Simulation summary

gaseous La(OAc)3⁻, doublet, anion of: tris(acetato)lanthanum
functional: ωB97X-D3(BJ)
remark: the ion is at best metastable
Hirshfeld charge on La: 0.32 e
Hirshfeld charge on each acetato ligand: -0.45 e
Hirshfeld ρ_s(La): 0.91
Hirshfeld spin population on each acetato ligand: 0.03